Calculated properties

Q: What does LAK on r2SCAN geometries give for an O atom (bonded to 1 In and 2 Zn; 3.52 Å from the defect) at interstitial H (charge -1; as a hydroxyl; nearest metals Zn at 2.2 Å, Zn at 2.3 Å, Ga at 2.4 Å, In at 2.7 Å and In at 3.0 Å) in amorphous InGaZnO4 (remark: such values missed their lab check; a learned potential made the glass; it may ionize in a larger cell; metals trap two of the electrons, and in HSE06 such forms are almost never as stable as charge +1; includes a lasting rearrangement of the glass)?
A: The ¹⁷O QCC (C_Q) is 4.27 MHz.